Computed values

| Formula | Case | Theory | Remark | Result |
|---|---|---|---|---|
| the reaction Ru(cyclo[CCHCHCHCHCH])(tmm)* → Ru(tmm)* + cyclo[CCHCHCHCHCH]* on Ru(0001) | tmm: trimethylenemethane | harmonic transition-state theory on rev-vdW-DF2 | this method missed its lab check on barriers | log10(k1/s⁻¹), forward step, T = 200 °C 4.1; log10(k1/s⁻¹), forward step, T = 300 °C 5.7; log10(k1/s⁻¹), forward step, T = 400 °C 6.8; common logarithm of the rate constant of the back reaction in s⁻¹ per site, at 300 °C and unit coverages 10.8 |
| reaction MoCp2Cl2* + Si* → MoCp2Cl* + SiCl* on Mo(110) | - | harmonic transition-state theory on rev-vdW-DF2 | this method missed its lab check on barriers; the barrier may be too low, as DFT didn't follow the whole path; the barrier may be far too high, as the path may not begin at the reactant's lowest pose | log10 of the forward rate constant in site⁻¹ s⁻¹ at 200 °C and unit coverages -1.6; log10 of the forward rate constant in site⁻¹ s⁻¹ at 300 °C and unit coverages 1.0; log10 of the forward rate constant in site⁻¹ s⁻¹ at 400 °C and unit coverages 2.8; common logarithm of the rate constant of the back reaction in s⁻¹ per site, at 300 °C and unit coverages -20.5 |